Simulation summary

| Formula | Space group | Method | Remark | Magnetization M [μB per atom] |
|---|---|---|---|---|
| V$_3$WTe$_7$Se | R3m, #160 | r²SCAN+rVV10 | the magnetic order is undecided | 0.1 |